When AuPd5As [P4/mmm, No. 123] is calculated with SevenNet-0 (machine-learned potential), the bulk modulus B_0 is 140 GPa.

When Ca2SnTe3 [Immm] (+1% uniaxial strain along [010]) is calculated with DFT-r2SCAN (remark: without LO-TO splitting), the highest-frequency Γ mode without LO–TO splitting is 178 cm^-1.

When Ca2MgNP [P4/mmm, No. 123] is calculated with r2SCAN0+SOC, the calculated smallest valence-to-conduction band gap at the same k-point is 1.238 eV.

We ran DFT-HSE06 on BeGaAlSe4 [I-4, No. 82] ((001) in-plane biaxial strain of +0.8%) and found that its a-axis length is 5.476 Å, its lattice parameter c is 10.60 Å, its volumetric mass density is 4.406 g/cc, its nearest-neighbor distance averaged over all atoms is 2.296 Å, its d_min(Al–first shell) is 2.410 Å and its maximum distance from Al to its first-shell neighbors is 2.410 Å.

When Al3P2As [Imm2, No. 44] is calculated with DFT-PBEsol, the bulk modulus B_0 is 82 GPa.

We ran SevenNet-0 (machine-learned potential) on chalcopyrite-type ZnGeP2 ((110) in-plane biaxial strain of +0.5%) and found that its lowest zone-center optical phonon frequency (negative if imaginary) is 89.05 cm^-1.

When ReFePd [P3m1] is calculated with DFT-HSE06 (remark: not the ground state; doubtful), the bulk modulus B_0 is 275 GPa.

When Be2ZnSe3 [Cc, No. 9] is calculated with PET-OMat-S (machine-learned potential), the V/N is 19.3 A^3/atom.